DFT results

crystal & space group & theory & enthalpy of formation [eV/atom] \\
\hline
perovskite potassium vanadium trifluoride & Pm$\bar{3}$m, #221 & r²SCAN+U & -3.07 \\